Y-Pd-Cu compound Y₄Pd₃Cu [Pmm2], point defect Va(Y)[0] (next to 1 Cu and 6 Pd), 32-site supercell, all Δμ = 0 relative to the elemental phases; PBEsol; formation energy 3.3 eV
BaSrCuSi₂O₇ [P2₁]; r²SCAN+D4; ΔH_f -2.8 eV/atom